Simulation summary

Q: What does HSE06 on r2SCAN geometries give for an O atom (bonded to 2 In, 1 Ga and 1 Zn; 3.89 Å from the defect) at interstitial H (charge -1; as H on metal; nearest metals Ga at 1.5 Å, Zn at 2.3 Å, Ga at 2.5 Å, Ga at 2.9 Å and Zn at 3.0 Å) in amorphous InGaZnO4 (remark: such values missed their lab check; a learned potential made the glass; the structure isn't a minimum in HSE06; usually not the lowest form at this charge)?
A: The ¹⁷O quadrupole coupling constant (C_Q) is 1.86 MHz.